[hybrid DFT (HSE06)] CaMg3Nb2N6 [P1, triclinic] (remark: doubtful: it includes the strain energy of another functional's geometry): energy of mixing from Ca2NbN3 and Mg2NbN3 in the C2/c structure = 36.11 meV/atom
[TPSS] CaMgNbN3 [C2, monoclinic] (remark: doubtful: the cell and its end members may not have kept one structure): energy of mixing from Ca2NbN3 and Mg2NbN3 in the C2/c structure = 66.20 meV/atom